hexagonal lanthanum oxide, nitrogen-hydrogen pair (N(O)–Hᵢ), charge -1, spin 1/2, on the O site with 6 La at a mean 2.73 Å, about C3v symmetry, nucleus: La with 7 O at 2.33 to 2.75 Å, 5.87 Å from the atom with the most spin, mean of 3 alike / DFT-HSE06 (remark: hardly checked against measurements for such a metal; this charge is never the stable one; the orbital term is left out, and may be large; the isotropic part lacks core polarization) / isotropic ¹³⁹La hyperfine coupling a 12.3 MHz / axial ¹³⁹La hyperfine coupling b (A∥ = a + 2b) -0.25 MHz